Computed values

TaCo₂ (Fd-3m, no. 227) | DFT-LDA | total magnetic moment per atom 0.06 Bohr magnetons per atom
HfVTi₂O₈ (Cmmm, no. 65), uniaxial strain ∥ [100]: -0.8% | vdW-DF-C09 | total magnetic moment per atom 0.08 Bohr magnetons per atom
Co₂GaSn (P4/mmm, no. 123), at a pressure of 3 GPa | GGA-PBEsol | total magnetic moment per atom 0.34 Bohr magnetons per atom
Pb₂TiMnO₆ (P4/mmm, no. 123), -1% equibiaxial strain in (001) | GGA-PBE | total magnetic moment per atom 0.30 Bohr magnetons per atom
MnCoP (Pnma, no. 62), ε_biax = -2.25% in the (001) plane, all other strains zero | GGA-PBE | total magnetic moment per atom 0.96 Bohr magnetons per atom [observed: unstrained MnCoP (Pnma): saturation moment per atom 1 μB (approximate)]
CsNiCl₃ (P6₃/mmc, no. 194), uniaxial strain ∥ [0001]: +2.4% | DFT-LDA | total magnetic moment per atom 0.40 Bohr magnetons per atom
CuZnO₂ (P3m1, no. 156) | HSE | total magnetic moment per atom 0.25 Bohr magnetons per atom
V3ReS8 (P-6m2), at 1.5 GPa | PBE+D3(BJ) | total magnetic moment per atom 0.15 Bohr magnetons per atom
K₂NiV₂O₇ (P2, no. 3) | r²SCAN | total magnetic moment per atom 0.17 Bohr magnetons per atom
Pb₂MnNiO₅ (Ima2, no. 46) | PBE+U | total magnetic moment per atom 0.56 Bohr magnetons per atom
Fe₄CoNi (Pm, no. 6) | r²SCAN | total magnetic moment per atom 2.22 Bohr magnetons per atom
FeNbAs₂Cl₂ (P-6m2, no. 187), +2% equibiaxial strain in (0001) | PBE+D3(BJ) | total magnetic moment per atom 0.07 Bohr magnetons per atom
Cs₂InTiH₆ (Fm-3m, no. 225) | r²SCAN | total magnetic moment per atom 0.10 Bohr magnetons per atom
La2RuCuSb4 (P-4m2), +1% biaxial strain in the (100) plane, other dimensions held | GGA-PBE | total magnetic moment per atom 0.05 Bohr magnetons per atom
Sr2SbVO6 (P4/mmm) | GGA-PBEsol | total magnetic moment per atom 0.15 Bohr magnetons per atom
NdGdV₂O₆ (P4/mmm, no. 123) | GGA-PBE (remark: doubtful) | total magnetic moment per atom 1.18 Bohr magnetons per atom
Fe₂Ni (I4/mmm, no. 139), -0.8% equibiaxial strain in (001) | GGA-PBE | total magnetic moment per atom 1.87 Bohr magnetons per atom
La2RuAlO6 (I4/m), +1% biaxial strain in the (001) plane, other dimensions held | DFT-LDA | total magnetic moment per atom 0.10 Bohr magnetons per atom
LiMn₂O₃ (C2/c, no. 15), +3% equibiaxial strain in (100) | GGA-PBEsol (remark: not the ground state) | total magnetic moment per atom 1.38 Bohr magnetons per atom
Zr₂Fe₃Ge (P6₃/mmc, no. 194), -3.6% equibiaxial strain in (0001) | DFT-LDA | total magnetic moment per atom 0.59 Bohr magnetons per atom
NiWO4 (P2/c), +1% uniaxial strain along [100] | r²SCAN (remark: not the ground state) | total magnetic moment per atom 0.33 Bohr magnetons per atom
NaCrN₂ (I-42d, no. 122), +1.6% equibiaxial strain in (001) | GGA-PBE | total magnetic moment per atom 0.24 Bohr magnetons per atom
NaVPO5 (C2/c), spins alternating (001) planes | AM05 | total magnetic moment per atom 0.00 Bohr magnetons per atom
BaCuF₄ (Cmc2₁, no. 36), -1.5% equibiaxial strain in (001) | GGA-PBE | total magnetic moment per atom 0.17 Bohr magnetons per atom